rev-vdW-DF2 run on the reaction CH3CH2OH* → CH3CHOH* + H* on Ir(111) precovered with 2.5 Me-amd per nm², 1.61 nm² cell, Me-amd: N,N'-dimethylacetamidinate (remark: this method missed its lab check on clean surfaces' barriers; it binds differently on the clean surface; the clean surface's cell may differ in width) finished: ΔΔE_TS (covered − clean, each vs. gas phase) = 0.16 eV
DD-PBE0 on r2SCAN+rVV10 geometries run on perovskite-type SrTiO3 in which barium replaces 6 of the strontium atoms and hafnium replaces 6 of the titanium atoms in 8 formula units, single SQS, zero stress, space group Cm (remark: not checked against measurements) finished: calculated VBM–CBM gap = 4.76 eV